Simulation summary

ordered IrSn0.75Ge0.25 in Pm was studied in DFT-r2SCAN, where its bare Drude plasma energy equals 5.51 eV, its minimum unscreened ħω_p over polarizations equals 4.08 eV, its lowest plasmon frequency equals 18.11 eV, its plasmonic quality factor −ε1/ε2 at 633 nm equals 0.16, its opaque-surface solar absorptance α_sol equals 42 % and its visible transmittance T_vis at a film thickness of 10 nm equals 28 %. YPd2Zn10 in Fmmm was studied in DFT-r2SCAN, where its imaginary part of the interband dielectric function at 0.5 eV equals 141, its imaginary part of the interband dielectric function at 0.75 eV equals 84, its imaginary part of the interband dielectric function at 1 eV equals 44, its imaginary part of the interband dielectric function at 1.25 eV equals 27, its imaginary part of the interband dielectric function at 1.5 eV equals 19 and its imaginary part of the interband dielectric function at 2 eV equals 12.